At the ωB97X-D3(BJ) level, gaseous HfCl4(SMe2)⁻ (doublet, anion of: tetrachloro(dimethyl sulfide)hafnium) shows a shortest Hf–Cl bond length (central atom to ligand) of 2.427 angstrom, a longest Hf(center)–Cl(ligand) distance of 2.468 angstrom, an internuclear separation R(Hf–S) of 2.697 angstrom, a narrowest Cl–Hf–Cl angle of 92 deg, a θ_max(Cl–Hf–Cl) of 150 deg and a smallest chlorine–hafnium–sulfur angle of 79 deg.

According to PBE0-D3(BJ), gaseous HfCl4(AsH3) has a shortest Hf–Cl bond distance between the central atom and a ligand of 2.318 angstrom, a d_max(Hf-Cl), center to ligand of 2.332 angstrom, a Hf-L bond length (L bound through As) of 2.972 angstrom, an IAO atomic charge at the Hf center of 1.15 e and a net atomic charge of the central hafnium atom by Bader partitioning of 2.42 e.

According to ωB97X-D3(BJ), gaseous HfCl4(thf) (name: tetrachloro(tetrahydrofuran)hafnium) has a shortest Hf–Cl bond length (central atom to ligand) of 2.340 angstrom, a longest Hf(center)–Cl(ligand) distance of 2.363 angstrom, an internuclear separation R(Hf–O) of 2.284 angstrom, a narrowest Cl–Hf–Cl angle of 97 deg, a θ_max(Cl–Hf–Cl) of 119 deg and a smallest chlorine–hafnium–oxygen angle of 82 deg.

According to ωB97X-D3(BJ), gaseous HfCl2(NH3)⁻ (doublet, anion of: amminedichlorohafnium) has a shortest Hf–Cl bond length (central atom to ligand) of 2.396 angstrom, a longest Hf(center)–Cl(ligand) distance of 2.485 angstrom, an internuclear separation R(Hf–N) of 2.553 angstrom, a Cl–Hf–Cl interatomic angle of 134 deg, a smallest chlorine–hafnium–nitrogen angle of 74 deg and a θ_max(Cl–Hf–N) of 152 deg.

According to PBE0-D3(BJ), gaseous HfCl3(NEtMe) has a shortest Hf–Cl bond distance between the central atom and a ligand of 2.323 angstrom, a d_max(Hf-Cl), center to ligand of 2.336 angstrom, a Hf-L bond length (L bound through N) of 1.966 angstrom, an IAO atomic charge at the Hf center of 1.26 e and a net atomic charge of the central hafnium atom by Bader partitioning of 2.42 e.

At the ωB97X-D3(BJ) level, gaseous HfCl3(NiPr2) (name: trichloro(diisopropylamido)hafnium) shows a shortest Hf–Cl bond length (central atom to ligand) of 2.340 angstrom, a longest Hf(center)–Cl(ligand) distance of 2.355 angstrom, an internuclear separation R(Hf–N) of 1.970 angstrom, a Cl–Hf–Cl interatomic angle of 111 deg and a bond angle ∠(Cl–Hf–N) of 108 deg.

According to ωB97X-D3(BJ), gaseous HfCl3(acac) (name: (acetylacetonato)trichlorohafnium) has a shortest Hf–Cl bond length (central atom to ligand) of 2.346 angstrom, a longest Hf(center)–Cl(ligand) distance of 2.365 angstrom, a shortest Hf–O bond length (central atom to ligand) of 2.057 angstrom, a longest Hf(center)–O(ligand) distance of 2.131 angstrom, a narrowest Cl–Hf–Cl angle of 99 deg and a θ_max(Cl–Hf–Cl) of 117 deg.

At the ωB97X-D3(BJ) level, gaseous HfCl4(NMe3)⁻ (doublet, anion of: tetrachloro(trimethylamine)hafnium) shows a shortest Hf–Cl bond length (central atom to ligand) of 2.428 angstrom, a longest Hf(center)–Cl(ligand) distance of 2.476 angstrom, an internuclear separation R(Hf–N) of 2.556 angstrom, a narrowest Cl–Hf–Cl angle of 91 deg, a θ_max(Cl–Hf–Cl) of 150 deg and a smallest chlorine–hafnium–nitrogen angle of 79 deg.

According to ωB97X-D3(BJ), gaseous HfCl4(NHMe2)⁺ (doublet, in loosely held pieces, cation of: tetrachloro(dimethylamine)hafnium) has a smallest Hf–Cl separation of 2.292 angstrom and an internuclear separation R(Hf–N) of 4.233 angstrom.

At the ωB97X-D3(BJ) level, gaseous HfCl3(NSi2H6)⁻ (doublet, anion of: trichloro(disilylamido)hafnium) shows a shortest Hf–Cl bond length (central atom to ligand) of 2.425 angstrom, a longest Hf(center)–Cl(ligand) distance of 2.430 angstrom, an internuclear separation R(Hf–N) of 2.096 angstrom, a narrowest Cl–Hf–Cl angle of 97 deg, a θ_max(Cl–Hf–Cl) of 147 deg and a smallest chlorine–hafnium–nitrogen angle of 91 deg.

According to PBE0-D3(BJ), gaseous HfCl4(OH2) has a shortest Hf–Cl bond distance between the central atom and a ligand of 2.318 angstrom, a d_max(Hf-Cl), center to ligand of 2.354 angstrom, a Hf-L bond length (L bound through O) of 2.346 angstrom, an IAO atomic charge at the Hf center of 1.24 e and a net atomic charge of the central hafnium atom by Bader partitioning of 2.49 e.

At the PBE0-D3(BJ) level, gaseous HfCl3(NC4H8) (NC4H8: pyrrolidino) shows a shortest Hf–Cl bond distance between the central atom and a ligand of 2.324 angstrom, a d_max(Hf-Cl), center to ligand of 2.335 angstrom, a Hf-L bond length (L bound through N) of 1.965 angstrom, an IAO atomic charge at the Hf center of 1.27 e and a net atomic charge of the central hafnium atom by Bader partitioning of 2.42 e.